Computed values

Formula; Space group; System; Theory; Result; experiment
Cu₂HgI₄; P4̄2m, #111; substitutional Br impurity at the I site, 1 out of 16; r2SCAN; "lattice constant a 6.075 Å; c 6.312 Å; average nearest-neighbor distance at the 3-coordinate dopant site 2.575 Å; volume change per atom -1.025 %"; -
La₅PSe₄; I4/mmm, #139; -; HSE06; DOS within ~0.4 eV of EF 0.417 states/eV per atom; -
VMnGaC; P3̄m1, #164; neutral N interstitial defect, 32-atom supercell; PBEsol; "DOS within ~0.4 eV of EF 0.617 states/eV per atom; spin polarisation near the Fermi level -5.75 %; maximum atom-resolved spin moment 1.999 μB"; -
Sr₂SiO₄; Fddd, #70; -; r2SCAN; "lattice constant a 6.413 Å; cell length b 10.21 Å; c 12.98 Å; density 4.181 g/cm^3; mean nearest-neighbor separation 1.885 Å; mean nearest-neighbour (NN) distance of silicon for a coordination number of 4 1.646 Å"; Sr2SiO4 (orthorhombic, Pnma): density 4.5 g/cm³ (298 K)